DFT results

| Compound | System | Functional | Result |
|---|---|---|---|
| the product complex of the gas-phase ligand exchange TiF4 + Ga(CH3)3 → Ti(CH3)F3 + Ga(CH3)2F | singlet | ωB97X-D3(BJ) | Ga-F distance (bond that the reaction forms) 1.95 Å; Ga-F Mayer bond order (bond that the reaction forms) 0.43 |
| an intermediate of the gas-phase ligand exchange GaHF2 + BH3 → GaH2F + BH2F | singlet, with both the old and the new bonds | ωB97X-D3(BJ) | Ga-F distance (bond that the reaction breaks) 1.95 Å; Ga-F Mayer bond order (bond that the reaction breaks) 0.48; B-H distance (bond that the reaction breaks) 1.35 Å; B-H Mayer bond order (bond that the reaction breaks) 0.51; Ga-H distance (bond that the reaction forms) 1.73 Å; Ga-H Mayer bond order (bond that the reaction forms) 0.45 |